First-principles data

With r2SCAN, we obtain for orthorhombic Sc$_5$As$_2$Se$_2$ (Cmce, no. 64) a number of electrons in occupied 4p states per Se atom of 4.7 and an occupied Se 4p band centre relative to E$_F$ of -5.05 eV.